HSE06 predicts that ZrVInC [P-3m1] (remark: doubtful: it includes the strain energy of another functional's geometry) has an E_form of -0.60 eV atom⁻¹.

LDA predicts that Cs4Br2IClF4 [Amm2] has an E_form of -2.37 eV atom⁻¹.

PBEsol predicts that Rh4NiIrAl6 [I4/mmm] has an E_form of -0.98 eV atom⁻¹.

r2SCAN gives Na2AgP [Cmcm] an E_form of -0.43 eV atom⁻¹.

PBEsol gives SnHfSi2O8 [C2/m] an E_form of -2.55 eV atom⁻¹.

PBEsol predicts that Li2PbGeSeS3 [Cm] has an E_form of -0.82 eV atom⁻¹.

HSE06 gives Mg3GaN [Pm-3m] an E_form of -0.35 eV atom⁻¹.

SevenNet-0 (machine-learned potential) gives Pb6MgSe7 [I4/mmm] an E_form of -0.65 eV atom⁻¹.